We ran r2SCAN+rVV10 on TlBiPo2 (R-3m) and found that its K0 is 34 GPa.
When Mn₅SiC₂ (Cmcm, no. 63) is calculated with DFT (r2SCAN), the mass density is 6.28 g cm⁻³, the atomisation energy per atom is 4.65 eV/atom and the density of states at the Fermi level is 0.393 per eV per atom.
When BiAsP2Se6 (P1) is calculated with hybrid DFT (HSE06), the calculated min. direct gap is 1.17 eV.
We ran DFT (r2SCAN) on MnCr₂B₄ (Immm, no. 71) and found that its formation energy is -0.3 eV/atom.